Formula  Symmetry  Case  Method  Remark  Result  experimental value
Mg1 S2  R-3m, no. 166  -  GW (G₀W₀@PBE)  -  calculated Eg^dir 2.506 eV  -
Al2 S1 Se1  -  nanosheet  DFT (r2SCAN)  -  ΔEf -0.91 eV per atom  -
Co3 Fe1  Pm-3m, no. 221  in the Pt₃Fe lattice  DFT (PBEsol)  -  minimum optical phonon frequency ω_min at the Γ point (imaginary modes negative) 75.72 cm^-1  -
Cu6 S5 Se1  P3m1, no. 156  at a pressure of 1.5 GPa  revPBE+D3(BJ)+SOC  -  average DOS within approximately ±0.4 eV of the Fermi level 0.330 states/eV per atom  -
C7 Si6 Sn1  R3m, no. 160  (11-20) biaxial strain, ε = -2%  GFN1-xTB (tight binding)  -  average electron effective mass 0.67 mₑ  -
Al3 In1 O6  R3, no. 146  -  DFT (LDA)  -  calculated energy band gap 3.56 eV  -
Au1 In1 Sb2  R3m, no. 160  -  DFT (LDA)  -  ΔEf 0.09 eV per atom  -
As3 In4 P1  R3m, no. 160  at a pressure of 2 GPa  DFT (PBEsol)  -  cell parameter a 4.226 Å; c-axis lattice parameter 41.37 Å; volumetric mass density 5.567 g/cm³; average distance from each atom to its closest neighbor 2.575 Å; minimum distance from In to its nearest neighbors 2.527 Å; first-shell In bond distance (max.) 2.610 Å  -
hcp titanium  -  -  DFT (PBEsol)  without LO-TO splitting  highest-frequency Γ mode without LO–TO splitting 194 cm^-1  -
CaZrNi4Ge4  C2/m  -  PET-OMat-S (machine-learned potential)  -  minimum optical phonon frequency ω_min at the Γ point (imaginary modes negative) 57.59 cm^-1  -
cobalt digermanide  Cmce, no. 64  uniaxially strained by +0.5% along [010]  DFT (PBEsol)  -  cell parameter a 10.75 Å; unit-cell parameter b 5.625 Å; c-axis lattice parameter 5.594 Å; volumetric mass density 8.021 g/cm³; average distance from each atom to its closest neighbor 2.445 Å; minimum distance from Co to its nearest neighbors 2.439 Å  unstrained CoGe2 (face-centered orthorhombic): density = 7.5 g/cm³
C4 Cs4 Cu1 Rh1  P-3m1, no. 164  -  DFT (PBEsol)  -  hole eff. mass (directional harmonic avg.) 0.736 mₑ  -